Simulation summary

Within r²SCAN, Li6Np2O7 (lithium neptunium oxide) in P-1, no. 2 is found to have a magnetic moment per atom of 0.00 μB per atom.
RbIn2TiI6 (rubidium indium titanium iodide) in P1, no. 1 was studied in r2SCAN+U+rVV10, where its magnetic moment per atom equals 0.10 μB per atom.
Sr3MgIrO6 (strontium magnesium iridium oxide) in R-3c, no. 167 was studied in r²SCAN, where its magnetic moment per atom equals 0.09 μB per atom.
Within r2SCAN+U, Na2NiHfO4 (sodium nickel hafnium oxide) in P2/m, no. 10 is found to have a magnetic moment per atom of 0.00 μB per atom.
Cr2Ni5Rh intermetallic in Immm, no. 71 was studied in r²SCAN, where its magnetic moment per atom equals 0.44 μB per atom.
Sr2MnTaO6 (strontium manganese tantalum oxide) in I4/mmm, no. 139 was studied in r2SCAN+U, where its magnetic moment per atom equals 0.00 μB per atom.
Gd3MnAlS7 (gadolinium manganese aluminum sulfide) in P6_3, no. 173 was studied in r²SCAN, where its magnetic moment per atom equals 0.00 μB per atom.
ScCo2C (scandium cobalt carbide) in P6_222, no. 180 was studied in r²SCAN, where its magnetic moment per atom equals 0.09 μB per atom.
Within r²SCAN, Zr5ZnAl4 in P4/mmm is found to have a magnetic moment per atom of 0.04 μB per atom.
Within r²SCAN, Y5C (yttrium carbide) in R-3m, no. 166 is found to have a magnetic moment per atom of 0.00 μB per atom.
Within r²SCAN, AgB2S4O16 in P-1, no. 2 is found to have a magnetic moment per atom of 0.04 μB per atom.
Within r2SCAN+U, clinoferrosilite (FeSiO3) is found to have a magnetic moment per atom of 0.00 μB per atom.
RbYMnWO6 in P2_1, no. 4 was studied in r2SCAN+U, where its magnetic moment per atom equals 0.00 μB per atom.
Na4MnPu3S8 (sodium manganese plutonium sulfide) in R-3m, no. 166 was studied in r²SCAN, where its magnetic moment per atom equals 0.56 μB per atom.
PbGdCuSe3 in Cmcm was studied in r2SCAN+rVV10, where its magnetic moment per atom equals 0.00 μB per atom.
Au2MnAl intermetallic in P4/mmm, no. 123 was studied in r²SCAN, where its magnetic moment per atom equals 0.00 μB per atom. Experimentally, Au2MnAl (L2_1, Fm-3m) has a saturation moment per atom of 1.05 μB.
Within r2SCAN+U, KLiWF6 (potassium lithium tungsten fluoride) in C2/c, no. 15 is found to have a magnetic moment per atom of 0.22 μB per atom.
hexagonal Th2Co7 was studied in r²SCAN, where its magnetic moment per atom equals 0.91 μB per atom.
Within r2SCAN+U, Ca2ScMoO6 (calcium scandium molybdenum oxide) in P2_1/c, no. 14 is found to have a magnetic moment per atom of 0.10 μB per atom.
Within r²SCAN, K2Pu2F7 in Cmmm is found to have a magnetic moment per atom of 1.00 μB per atom.
Within r2SCAN+U, RbSrVF6 in Imma is found to have a magnetic moment per atom of 0.00 μB per atom.
Within r²SCAN, YMn3B2 (yttrium manganese boride) in P6/mmm, no. 191 is found to have a magnetic moment per atom of 1.13 μB per atom.
Ce2Fe17C3 (cerium iron carbide) in R-3m, no. 166 was studied in r²SCAN, where its magnetic moment per atom equals 1.88 μB per atom.
Within r2SCAN+U+rVV10, Ag2MnSnBr6 (silver manganese tin bromide) in R-3, no. 148 is found to have a magnetic moment per atom of 0.00 μB per atom.